First-principles data

| formula | system | method | remark | result |
|---|---|---|---|---|
| (101) surface of α-cristobalite SiO2 with 4.9 Q³ silanols per nm² | reaction O-H* + TiF4 → O-TiF3* + HF (first ligand exchange), computational cell spanning 1.63 nm^2 | rev-vdW-DF2//r2SCAN+rVV10 | not checked against measurements | adsorption energy before reaction (negative if bound) -0.78 eV; reaction energy (from the separated reactants to the separated products) 0.06 eV; reaction energy (from the separated reactants to the separated products, at the best site found) -0.03 eV; reaction energy (from the separated reactants to the adsorbed products, before desorption) -0.59 eV; desorption energy of the gaseous product 0.64 eV |
| OH/H-terminated Si(100)-(2×1), one OH and one H per dimer, with the OH groups all on one side of the row | etch step (*Si)2(*SiH)Si(OH) + HCl(g) → (*Si)2SiCl(OH) + *SiH2 (HCl breaking the Si-Si dimer bond), in-plane supercell area: 1.18 nm2 | r2SCAN+rVV10 | not checked against measurements | adsorption energy before reaction (negative if bound) -0.52 eV; reaction energy (from the separated reactants to the product) -0.97 eV; reaction energy (from the separated reactants to the product, at the best site found) -1.05 eV |